Si(111) whose top-layer Si atoms each carry one H, etch step (*Si)GeH(OH)2 + H2O(g) → *SiH + GeH(OH)3(g) (H2O breaking the last Ge-Si back bond), 1.15 nm² supercell / transition-state theory on ωB97M-V//r2SCAN+rVV10 (remark: r2SCAN+rVV10 missed its lab check on barriers) / log10 of the rate of crossing the barrier in s⁻¹ (from the gas at 1 Torr, per free site, 25 °C) -24.0 / log10 of the rate of crossing the barrier in s⁻¹ (from the gas at 1 Torr, per free site, 250 °C) -12.9 / log10 of the rate of crossing the barrier in s⁻¹ (from the gas at 1 Torr, per free site, 600 °C) -6.9 / log10 of the rate constant of crossing the barrier in s⁻¹ (from the adsorbed state, 25 °C) -18.8 / log10 of the rate constant of crossing the barrier in s⁻¹ (from the adsorbed state, 250 °C) -5.5 / log10 of the rate constant of crossing the barrier in s⁻¹ (from the adsorbed state, 600 °C) 1.5
aqueous Si–N cleavage in a silicon nitride cluster model (ring Si(OH)2NH(SiH2NH), site Si(OH)2-NH, etchant H3PO4), with 3 extra explicit water molecules and 1 M etchant, via an associative route / r2SCAN-D4/SMD//B3LYP-D4 (remark: this method missed its lab check; the change with temperature is unreliable; rough, as its top isn't a saddle; ωB97M-V's Si-N barriers are far below those from measured etch rates) / log10 of the Eyring rate per bond in s⁻¹ (80 °C, 1 mol/L of etchant) 11.1 / log10 of the Eyring rate per bond in s⁻¹ (160 °C, 1 mol/L of etchant) 9.5
the reaction Al(N(CH3)2)2(Me-amd)* → Al(N(CH3)2)2* + Me-amd* on Al-terminated θ-CuAl2(001), Me-amd: N,N'-dimethylacetamidinate / harmonic transition-state theory on RPBE//rev-vdW-DF2 / log10 of the forward rate constant in s⁻¹ (200 °C) 13.0 / log10 of the forward rate constant in s⁻¹ (300 °C) 13.1 / log10 of the forward rate constant in s⁻¹ (400 °C) 13.1 / log10 of the backward rate constant in s⁻¹ (300 °C, per site at unit coverages) 2.5 / log10 of the reaction probability per collision from the gas (300 °C) -10.8
bare Cu(111), F atom (bonded to C; one of 3 alike) of intact adsorbed CF3, coverage 1.14 per nm² / RPBE ΔSCF on r2SCAN+rVV10 geometries (remark: its lab check passed, but had no case like this) / core-level F 1s binding energy (from the Fermi level, calibrated to one measured line) 685.87 eV
tetragonal Si2W (#139), B at a vacancy trap on the Si sublattice, B coordinated by 5 Si and 5 W / r2SCAN / shortest B-Si distance 2.38 Å / shortest B-W distance 2.51 Å / distance of B from the nearest ideal Si site (a vacated one) 0.15 Å
4H-CSi, point defect Fe_i, 4H polytype, charge -1, spin 1/2, about C1 symmetry, nucleus: Si with 4 C at 1.87 to 1.95 Å and 1 Fe at 2.25 Å, 2.25 Å from the atom with the most spin / r2SCAN on HSE06 geometries / net spin on the atom (in its Voronoi cell) -0.006 electrons
H-covered Si0.75Ge0.25(001)-2×1, strained to the lattice of Si (−1.0%), reaction H* + H* → H2(g) (recombinative desorption) at the two atoms of one dimer (Si-H and Si-H), 2.36 nm² cell / r2SCAN+rVV10 (remark: one random arrangement of the alloy) / H-H distance at the transition state (a bond that the reaction forms) 0.97 Å / Si-H distance at the transition state (a bond that the reaction breaks, shorter of two) 1.68 Å / Si-H distance at the transition state (a bond that the reaction breaks, longer of two) 2.12 Å / lower bound on the transition state's imaginary frequency 871 cm-1
amorphous InGaZnO4 quenched at 3 K/ps, O atom (bonded to 2 In, 1 Ga and 1 Zn at 1.91 to 2.54 Å), undefected host, quenched structure no. 8 / HSE06 on r2SCAN geometries (remark: such values missed their lab check; a learned potential made the glass) / quadrupole coupling C_Q of ¹⁷O 4.03 MHz
the aqueous cleavage of the Si-N bond of Si(NHSiH3)2(OH)-NHSiH3 (a cluster model of silicon nitride) by water (helped by H2PO4⁻), 3 further explicit waters, etchant at 1 mol/L, associative path / r2SCAN-D4/SMD//B3LYP-D4 (remark: this method missed its lab check) / Gibbs energy of the reactant complex relative to the separated reactants (25 °C) 12.6 kJ/mol / Gibbs energy of the first transition state relative to the separated reactants (Si-O forms, 25 °C) 71.5 kJ/mol / Gibbs energy of the first intermediate relative to the separated reactants (adduct, 25 °C) 53.3 kJ/mol / Gibbs energy of the second transition state relative to the separated reactants (H transfer, 25 °C) 51.2 kJ/mol / Gibbs energy of the second intermediate relative to the separated reactants (adduct, 25 °C) 34.9 kJ/mol / Gibbs energy of the product complex relative to the separated reactants (25 °C) -21.7 kJ/mol
amorphous 4:2:3 indium-gallium-zinc oxide, O atom (neighbours Ga at 1.93 Å (which has 5 O), Zn at 2.02 Å (5 O), In at 2.24 Å (6 O), In at 2.26 Å (6 O)), undefected host, quenched structure no. 2 / HSE06 ΔSCF on r2SCAN geometries (remark: not checked against measurements; a learned potential made the glass) / core-level O 1s binding-energy shift (relative to its element's mean in the defect-free film) -0.35 eV
gaseous SiH(NCO)⁺, doublet, cation of: hydrido(isocyanato)silicon / ωB97X-D3(BJ) / zero-point energy 0.562 eV / lowest harmonic wavenumber 115 cm-1 / highest harmonic wavenumber 2412 cm-1
wurtzite GaN with Mg on 8.33% of the cation sites and Si on 8.33% of the cation sites, stress-free, one quasi-random Ga40Mg4Si4N48 cell / r2SCAN+rVV10 / density 5.658 g/cm³ / effective polar phonon frequency (perpendicular to c) 556 cm-1 / effective polar phonon frequency (along c) 532 cm-1
SiH2OC(CH3)(CHC(CH3)(O))_ads → acac_ads + SiH2_ads on IrSi(011) (Si termination, b < a < c), acac: acetylacetonate / harmonic transition-state theory on rev-vdW-DF2 (remark: this method missed its lab check on barriers; the saddle is mainly another motion than the bond's breaking) / log10 of the forward rate constant in s⁻¹ (200 °C) 1.7 / log10 of the forward rate constant in s⁻¹ (300 °C) 4.0 / log10 of the forward rate constant in s⁻¹ (400 °C) 5.6 / log10 of the backward rate constant in s⁻¹ (300 °C, per site at unit coverages) 8.7
amorphous In-Ga-Zn oxide (In:Ga:Zn = 5:1:6), In atom (with a share of the trapped electrons; neighbours O at 2.16, 2.19 and 2.21 Å; nearest metal Zn at 2.64 Å; 3.49 Å from the defect) at interstitial H (charge -1; as a hydroxyl; nearest metals Zn at 2.4 Å, Zn at 2.5 Å, Zn at 2.5 Å, Ga at 2.7 Å and In at 2.8 Å) / HSE06 ΔSCF on r2SCAN geometries (remark: not checked against measurements; a learned potential made the glass; it may ionize in a larger cell; metals trap two of the electrons, and in HSE06 such forms are almost never as stable as charge +1; includes a lasting rearrangement of the glass; without the cell's charged background, about 0.2 eV higher per unit of positive charge) / core-level In 3d binding-energy shift (relative to its element's mean in the defect-free film) -0.50 eV
OH-terminated m-HfO2(-111) (terminal OH: 2.3 nm⁻², bridging OH: 2.3 nm⁻²), surface Hf atom (bonded to 6 O and H; 1.6 Å below the adsorbate-free surface's top heavy atom) beside intact adsorbed SiHMe3, surface coverage 0.76 nm⁻² / r2SCAN ΔSCF on r2SCAN+rVV10 geometries (remark: its lab check passed, but had no case like this; its calibration, in a metal, may not carry over; less sure for a transition metal in a compound) / core-level Hf 4f7/2 binding energy (from the vacuum level of the adsorbate-free surface, calibrated to one measured line) 21.52 eV
the gas-phase dissociation TeH(CF3) → Te(CF3) + H / CCSD(T)//ωB97X-D3(BJ) (remark: not checked against measurements) / bond dissociation energy at 0 K 2.74 eV